DFT results

With rev-vdW-DF2, we obtain for Bi2 Ge1 Te4 [R3m, No. 160] (ordered, space group R3m, 20% unlike pairs) an energy relative to the R3̄m ordering with 40% unlike pairs of 12.02 meV atom⁻¹.